We ran r2SCAN+rVV10 on antipolar orthorhombic (Pbca) ZrO2 with Ga on 12.5% of the cation sites and compensating vacancies on 3.12% of the O sites (clamped to the polar phase's (001) plane at 0% biaxial strain, in its own lowest orientation, one quasi-random Zr28Ga4O62 cell) and found that its volume per cation site is 33.43 Å³ and its mean in-plane stress (positive if tensile) is 3.1 GPa.

We ran harmonic transition-state theory on r2SCAN+rVV10//rev-vdW-DF2 on the reaction Cu(P(CH3)3)(Cp)* → Cu(P(CH3)3)* + (Cp)* on Al-terminated θ-CuAl2(001) precovered with 21.9 Cu per nm² (1.83 nm² cell) (remark: the same calculation in rev-vdW-DF2 missed its lab check on clean surfaces' barriers; the layer has a lower arrangement that the search missed; the saddle has no imaginary mode on a rigid slab; the layer is metastable; may be too fast, as any rise to the separated fragments isn't counted) and found that its log10 of the reaction probability per collision from the gas (300 °C) is 0.0.

When layered hexagonal (held flat) GaN with Zn on 25% of the cation sites and Mo on 8.33% of the cation sites (stress-free, one quasi-random Ga32Zn12Mo4N48 cell) is calculated with HSE06 on r2SCAN+rVV10 geometries (remark: this method missed its lab check; a structure wasn't relaxed in its final electronic state), the theoretical band gap (counting any defect levels) is 0.8 eV.

When the recoil ejection of TiF from the surface of clean TiN(100) surface after addition of 8.4 F/nm² (one run with TiF recoiling as a unit at an initial 10.97 eV along the outward normal, bound to the surface by 5 Ti–N bonds, its Ti starting 1.77 Å below the uppermost atom, 0.71 nm² supercell at 0 K) is calculated with r2SCAN molecular dynamics, the gain in potential energy (at 9.38 fs) is 0.71 eV, the gain in potential energy (at 19.57 fs) is 2.26 eV, the gain in potential energy (at 30.59 fs) is 4.14 eV, the gain in potential energy (at 43.28 fs) is 5.20 eV, the gain in potential energy (at 55.18 fs) is 5.38 eV and the gain in potential energy (at 70.03 fs) is 6.14 eV.

When Ir at the In position in bixbyite indium oxide (Ia-3) (charge +2, spin 1, on the In site with 6 O at a mean 2.18 Å, about Ci symmetry, nucleus: O with 4 In at 2.10 to 2.28 Å, 4.01 Å from the atom with the most spin, mean of 2 alike) is calculated with HSE06 hybrid DFT, the isotropic ¹⁷O hyperfine coupling a is -3.62 MHz, the axial ¹⁷O hyperfine coupling b (A∥ = a + 2b) is -1.25 MHz, the quadrupole coupling eQVzz/h of ¹⁷O is -1.56 MHz, the field-gradient asymmetry η is 0.26, the net spin on the atom (in its Voronoi cell) is 0.026 electrons and the net s spin on the atom (in its PAW sphere) is 0.001 electrons.

We ran HSE06 on r2SCAN geometries on the recoil ejection of F from the surface of F-modified H-Si(110) (originally one H on each top Si, 7.2 F/nm² in place of H) (F knocked outward at 0° to the surface normal, starting 0.03 Å below the highest atom, 1 F-Si bond to the substrate, 1.25 nm² supercell at 0 K) (remark: the same calculation in r2SCAN missed its lab check on differences between elements' cohesive energies) and found that its frozen-atom removal energy (to take neutral F far away with every atom frozen) is 5.54 eV.

When the NH3-assisted Si-N hydrolysis step in aqueous etching of SiCN (modeled by the Si(CH3)2(NH2)-NHSiH3 cluster) (3 extra explicit H2O, [etchant] = 1 M, associative pathway) is calculated with r2SCAN-D4/SMD//B3LYP-D4 (remark: this method missed its lab check; the change with temperature is unreliable; ωB97M-V's Si-N barriers are far below those from measured etch rates), the log10 of the Eyring rate per bond in s⁻¹ (80 °C, 1 mol/L of etchant) is -0.5.

When the gas-phase ion-pair formation e⁻ + TiCl(NMe2) → TiCl⁻ + NMe2⁺ (rearranged) + e⁻ is calculated with CCSD(T)//ωB97X-D3(BJ) (remark: not checked against measurements), the thermochemical threshold energy at 0 K is 8.28 eV.

When Si on Al's site next to Zr on Al's site in alpha-Al2O3 (R-3c) (charge +1, spin 1/2, about C1 symmetry, nucleus: O with 4 Al at 1.89 to 1.99 Å, 3.05 Å from the atom with the most spin) is calculated with HSE06 hybrid DFT (remark: this charge is never the stable one), the principal ¹⁷O hyperfine value (smallest in size) is -8.87 MHz, the principal ¹⁷O hyperfine value (middle in size) is -8.99 MHz, the principal ¹⁷O hyperfine value (largest in size) is -12.5 MHz and the core-polarization part of the isotropic ¹⁷O hyperfine coupling is 0.52 MHz.

When a Zn atom (bonded to 4 O; 3.85 Å from the defect) at interstitial H (charge +1; as a hydroxyl; nearest metals Zn at 2.4 Å, Zn at 2.4 Å, Zn at 2.5 Å, Zn at 2.5 Å and Zn at 2.7 Å) in amorphous Ga-Zn-O with Ga:Zn = 1:5 is calculated with r2SCAN meta-GGA (remark: such values missed their lab check; a learned potential made the glass), the quadrupole coupling C_Q of ⁶⁷Zn is -6.7 MHz and the field-gradient asymmetry η is 0.81.

We ran r2SCAN meta-GGA on a Zn atom (bonded to 4 O; 3.09 Å from the defect) at an O vacancy (charge 0; the missing O was bonded to 4 Zn; nearest metals Zn at 1.5 Å, Zn at 1.6 Å, Zn at 1.9 Å, Zn at 2.2 Å and Zn at 3.1 Å) in amorphous Ga-Zn-O with Ga:Zn = 1:2 (remark: such values missed their lab check; a learned potential made the glass) and found that its quadrupole coupling C_Q of ⁶⁷Zn is 32.6 MHz and its field-gradient asymmetry η is 0.16.

When interstitial Mg in ZrSiO4 (I41/amd) is calculated with HSE06 hybrid DFT (remark: the carriers may be the host's own; a lower state may be missing; a further charge may be stable; this method missed its lab check), the highest stable charge is 2 e and the lowest stable charge is 0.00 e.

We ran RPBE on a single Cu atom adsorbed at the B step edge (triangular microfacet) of Pd(111) (remark: the same calculation in r2SCAN+rVV10 missed its lab check on metal adatoms; the slab's magnetism may be an artefact) and found that its adsorption energy at the step's foot, from the free atom (negative if bound) is -2.952 eV.

We ran PW6B95-D3(BJ)//ωB97X-D3(BJ) on the entrance-channel complex of the gas-phase HfH3I + SiH4 → HfH4 + SiH3I exchange reaction (spin multiplicity 1) (remark: not checked against measurements) and found that its enthalpy at 298 K relative to the separated reactants is -39.5 kJ/mol.

We ran B3LYP-D4/C-PCM on the second transition state in the aqueous oxidation of the Si-Si bond of SiH(OSiH3)2-SiH3 (a cluster model of silicon's native oxide) by ClO⁻ (3 further explicit waters, etchant at 1 mol/L, multistep oxidation; at this point: Si-O forms, Si-Si breaks and O-Cl breaks) and found that its Si-Si distance (bond to the leaving group) is 2.425 Å and its magnitude of the imaginary frequency is 288 cm-1.

When an O atom (bonded to 2 Ga; 2.50 Å from the defect) at an O vacancy holding one H (charge -1; as H on metal; the missing O was bonded to 3 Ga; nearest metals Ga at 1.8 Å, Ga at 1.8 Å, Ga at 1.9 Å, Zn at 3.6 Å and Ga at 3.6 Å) in amorphous Ga-Zn-O with Ga:Zn = 5:1 is calculated with r2SCAN meta-GGA (remark: not checked against measurements; a learned potential made the glass; metals trap two of the electrons; without the cell's charged background, about 0.2 eV higher per unit of positive charge; with the core hole its sign may differ), the initial-state O 1s binding-energy shift (relative to its element's mean in the defect-free film) is -0.99 eV and the initial-state O 1s binding-energy shift (relative to the same atom without the defect) is -0.02 eV.

We ran DFT (PBEsol) on boron interstitial at a 71° mixed dislocation with Burgers vector b = 1/2⟨111⟩ in tantalum (Im-3m) (dislocation with b = 1/2⟨111⟩ lying along ⟨111⟩ in the (110) slip plane, defect–image distance 8.5 Å along the line) and found that its distance from B to its nearest atom (at the core) is 2.26 Å, its Löwdin charge of B (at the core) is -0.79 e, its distance of its best site from the core's centre is 0.8 Å and its excess Voronoi volume of its best site in the clean core is 0.3 %.

We ran rev-vdW-DF2 on (benzene)(1,3-cyclohexadiene)ruthenium adsorbed on bare θ-TaN(0001), ending in Ta (molecular adsorption, coverage 1.12 nm⁻²) (remark: the same calculation in r2SCAN+rVV10 missed its lab check; partly dissociated, with a bond stretched by over 18%; the surface is metastable, as it has a lower form) and found that its adsorption energy (negative if bound) is -5.61 eV.

When a Ga atom (bonded to 4 O; 3.98 Å from the defect) at an O vacancy holding one H (charge +1; as H on metal; the missing O was bonded to 1 In and 2 Ga; nearest metals Ga at 2.0 Å, In at 2.1 Å, Ga at 2.2 Å, Ga at 3.1 Å and In at 3.6 Å) in amorphous In-Ga-Zn oxide (In:Ga:Zn = 1:4:1) is calculated with r2SCAN meta-GGA (remark: not checked against measurements; a learned potential made the glass; without the cell's charged background, about 0.2 eV higher per unit of positive charge; with the core hole its sign may differ), the initial-state Ga 1s binding-energy shift (relative to its element's mean in the defect-free film) is -0.29 eV and the initial-state Ga 1s binding-energy shift (relative to the same atom without the defect) is -0.09 eV.

When a Ga vacancy near the interface of Al2O3 on As-terminated In0.5Ga0.5As(001) (2.4 Å into the In0.5Ga0.5As from interface 1, the upper As-terminated (001) face of In0.5Ga0.5As against Al2O3, at a site bonded to 4 As) is calculated with HSE06 hybrid DFT (remark: one site in one model; one charge is only metastable; the defect moves or rebonds away from this site; includes a wider rearrangement of the stack; not converged with the cell's size; a lower state of another sort isn't counted; this method missed its lab check), the transition level above valence band of In0.5Ga0.5As (+1/0) is 0.74 eV, the transition level below conduction band of In0.5Ga0.5As (+1/0) is -0.22 eV, the transition level above valence band of amorphous Al2O3 (+1/0) is 4.81 eV and the transition level below conduction band of amorphous Al2O3 (+1/0) is 0.63 eV.

We ran HSE06 hybrid DFT on a N interstitial adjacent to a N interstitial in wurtzite aluminum nitride (P63mc) (charge +1, spin 1/2, about C1 symmetry, nucleus: Al with 4 N at 1.85 to 1.88 Å, 2.91 Å from the atom with the most spin) and found that its quadrupole coupling eQVzz/h of ²⁷Al is -4.27 MHz, its field-gradient asymmetry η is 0.81, its net spin on the atom (in its Voronoi cell) is 0.009 electrons, its net s spin on the atom (in its PAW sphere) is 0.002 electrons, its net p spin on the atom (in its PAW sphere) is 0.004 electrons and its net d spin on the atom (in its PAW sphere) is 0.001 electrons.

When Nb at the Ti position in dititanium nitride (P42/mnm) (Δμi ≤ 0 and vacancy E_f ≥ 0 as the only bounds on the rich limits, no limits from other compounds) is calculated with r2SCAN meta-GGA (remark: not checked against measurements), the solution energy (Ti-rich, Nb from bulk Nb) is 0.71 eV and the solution energy (N-rich, Nb from bulk Nb) is -1.50 eV.

We ran r2SCAN+rVV10 on (Ga, Y)-codoped w-AlN with Ga on 12.5% and Y on 12.5% of cation sites (fully relaxed, one Al36Ga6Y6N48 SQS, lowest unconstrained polarization switching pathway found for 48 f.u.) (remark: not checked against measurements) and found that its switching barrier is 70.4 meV per formula unit.

When N at the O position adjacent to N at the O position in ferroelectric orthorhombic hafnium oxide (charge +3, spin 1/2, on the O site with 3 Hf at a mean 2.10 Å and the O site with 4 Hf at a mean 2.18 Å, about C1 symmetry, nucleus: N with 1 N at 1.17 Å and 2 Hf at 2.21 to 2.24 Å, part of the defect, 1.17 Å from the atom with the most spin) is calculated with r2SCAN on HSE06 geometries (remark: the electron may be partly the host's own; in a test radical the isotropic part was over 25% off the all-electron value), the isotropic ¹⁴N hyperfine coupling a is 6.08 MHz and the axial ¹⁴N hyperfine coupling b (A∥ = a + 2b) is 18.6 MHz.